Simulation summary

[r2SCAN] Y3Rh2Sn (P4/mmm, no. 123), (110) slab, d_slab = 9.5 Å: mean distance to the nearest neighbour = 2.909 Å, distance between the film's outermost nuclei = 7.543 Å, shortest distance between two atoms = 2.709 Å
[r2SCAN] TiNiAl2 (P3m1), neutral O interstitial, 36-atom cell, from the pure elements: defect formation energy = -3.19 eV
[HSE12s] ScInGaN3 (C2): calculated widest gap near the Fermi level = 3.233 eV, calculated gap between filled and empty levels = 3.233 eV
[r2SCAN] CaSiN2 (Pna2_1, no. 33), O atom occupying a N lattice site (ON) (site 1 of 2), 1 of 16 replaced: lattice constant a = 5.403 Å, lattice constant b = 7.119 Å, lattice constant c = 5.194 Å, mean distance from the doped site to its 2 nearest neighbours = 1.751 Å, change in volume per atom = 0.797 %
[PBEsol+D3(BJ)] LiHTe (Pmc2_1, no. 26), (110) slab, d_slab = 3.7 Å: ionization potential = 5.29 eV
[r2SCAN0] Fr2NaTlF6 (Fm-3m), O substituting for F, 16.7% O: calculated widest gap near the Fermi level = 3.219 eV, calculated gap between filled and empty levels = 0.000 eV, net spin moment of the cell = 1 μB, largest spin moment on one atom = 0.856 μB
[PBEsol] IrRuO4 (P2_1/c, no. 14): volume = 9.5 Å³ per atom
[optB86b-vdW] TiWB2 (Amm2, no. 38): density of states within about 0.4 eV of the Fermi level = 0.229 states/eV per atom
[HSE06] Rh2Ni3, (0001) slab, slab thickness ca. 10 Å, Miller indices {111} referred to the underlying cubic lattice: work function = 4.28 eV
[LDA] BaPd2Au (R-3m, no. 166), (11-20) slab, d_slab = 11.6 Å: work function = 3.80 eV
[PBEsol] Bi2Al4O9 (Pbam), Ge substituting for O (site 3 of 4), 1 in 18 (remark: doubtful: the cell isn't fully relaxed): substitution energy = 8.97 eV
[r2SCAN+D3(BJ)-ATM] Ba7F12Cl2 (P-6, no. 174), neutral Cl vacancy (VCl) (15-fold site), 42-site supercell: net spin moment of the cell = 1 μB, largest spin moment on one atom = 0.016 μB